DFT results

With r2SCAN+rVV10, we obtain for Cd8Hg22GdLiS32 (space group P1) an E_f of -0.44 eV per atom.
With r²SCAN, we obtain for ZrHf2YN4 (space group P6_3/mmc) an E_f of -1.96 eV per atom.
Calculations on InAu7CuNb(1 1 2) (space group Cm) with r²SCAN yield a surface formation energy of 1.04 J/m^2.
With r²SCAN, we obtain for V2Cr2Tl3KCl10F2 (space group P1) an atomic volume of 24.6 Å³/atom.
With r2SCAN+U, we obtain for Ni7CuLa16O32 (space group P-1) (element: O) a surface V_O formation energy of 3.18 eV.
Calculations on TaDyO4 (space group C2/c) with r²SCAN (remark: 4f moments left out) yield a net magnetic moment μ of 0.00 μB/atom.
With r2SCANh, we obtain for CaRuAl2 (space group Cmcm) a net magnetic moment μ of 0.00 μB/atom.
With r2SCAN+rVV10, we obtain for CaFe4As2O24S4 (space group P1) a maximum local magnetic moment of 3.95 Bohr magnetons, a spontaneous magnetization of 0.00 T and an energy by which FM order is favored over the best competing order of -27 meV per magnetic atom.
Calculations on Pd13MgCa2Si2 (space group P4/mmm) with r²SCAN yield a net magnetic moment μ of 0.00 μB/atom.
With r²SCAN, we obtain for Al3Ac3Y2O12 (space group Ia-3d) a theoretical density of 6.53 g/cc, a formation energy ΔEcp relative to the most competing phases of 59 meV per atom and an E_coh of 6.79 eV per atom.
With r²SCAN, we obtain for Ca2Sr3As3(20-21) (space group P6_3/mcm) a surface formation energy of 0.67 J/m^2.
With r²SCAN, we obtain for Ca2SrO3 (space group C2/m) a self-trapped hole (STH) binding energy of 0.31 eV and an energy of the self-trapped hole level above the valence band maximum of 1.29 eV.